| crystal | space group | functional | result |
|---|---|---|---|
| Cs2InAlCl6 | Fm-3m | r²SCAN with spin–orbit coupling | SOC-induced valence-band spin splitting 0.00 meV; spin-splitting parameter α of the valence band 0.00 eV Å; spin splitting Δ_CB 0.00 meV; spin-splitting coefficient α_CB 0.00 eV Å |
| Rb4AuICl2 | P2/m | r²SCAN+rVV10 | electron density-of-states effective mass 1.2 mₑ; effective density of states for electrons at T = 300 K 3.1e+19 cm⁻³; gap to the next-higher conduction band 0.70 eV; hole effective mass 3.1 mₑ; hole density-of-states effective mass 4.7 mₑ; valence-band effective DOS at 300 K 2.5e+20 cm⁻³ |
| Rh2TiSi | No. 139 | r2SCAN | shear modulus G 72.0 GPa; elastic modulus 196 GPa; Poisson's ratio 0.36; volumetric mass density 8.61 g cm⁻³; bulk modulus under hydrostatic loading 237 GPa; universal elastic anisotropy (A_U) 2.8 |
| SrW6S8 | No. 148 | r2SCAN | ρ × λ (worst axis) 50.4 ×10⁻¹⁶ Ω m² |
| Ba3InBi | No. 12 | r²SCAN+rVV10 | Bi 6s orbital occupancy per atom 1.9; occupied Bi 6s band centre relative to E_F -10.12 eV; Bi 6p orbital occupancy per atom 4.8; occupied Bi 6p band centre relative to E_F -1.66 eV |
| double perovskite Sr2ZnUO6 | - | r2SCAN | formation energy per atom -3.01 eV atom⁻¹ |
| Mn2WAl | No. 123 | r2SCAN | reflectivity at 450 nm 55 %; reflectivity at 550 nm 57 %; reflectivity at 633 nm 62 %; reflectivity at 650 nm 63 % |
| Co2Pt9Cu | No. 123 | r2SCAN | maximum sphere-projected spin moment 2.33 μ_B |
| UCm2N4 | Pbam | r2SCAN | formation energy per atom -1.66 eV atom⁻¹ |
| YMnInTe3 | P21/m | r²SCAN+rVV10 | avg. Bader vol. (Y) 16.5 Å3; avg. Bader vol. (Mn) 15.4 Å3; avg. Bader vol. (In) 30.2 Å3; avg. Bader vol. (Te) 44.0 Å3 |
| DyIr2B2 | No. 70 | r2SCAN | formation energy per atom -0.85 eV atom⁻¹ |
| Sr2Pd3CuAs4 | No. 115 | r2SCAN | absorption cross section per unit volume of a small sphere in water from 400 to 700 nm 30 μm²/μm³; absorption cross section per unit volume of a small sphere in water from 700 to 1350 nm 5.7 μm²/μm³ |
| Ta8Nb | I4/mmm | r2SCAN | calculated band gap including spin-orbit coupling 0.00 eV |
| PbMn5Cl12 | C2/m | r²SCAN+U+rVV10 | in-plane conduction-band effective mass 1.4 mₑ; electron density-of-states effective mass 3.8 mₑ; effective density of states for electrons at T = 300 K 1.9e+20 cm⁻³; separation between the lowest conduction band and the next one of the same spin 0.00 eV; energy separation to the opposite-spin conduction band minimum 0.28 eV; hole effective mass 7.1 mₑ |
| CaYRh2As2 | No. 164 | r2SCAN | unscreened intraband plasma energy 5.17 eV; minimum principal-axis bare plasma energy ħω_p,min 2.57 eV; energy of the lowest plasmon mode 15.84 eV; plasmonic figure of merit −ε′/ε″ at 633 nm 0.03; solar absorptivity of the opaque material 42 %; luminous transmittance T_lum for a 10 nm thin film 43 % |
| Na2Mn2PdO6 | No. 12 | r²SCAN+U | minimum Mn–O interatomic distance 1.91 angstrom; minimum Pd–O interatomic distance 2.01 angstrom; minimum Na–O interatomic distance 2.34 angstrom |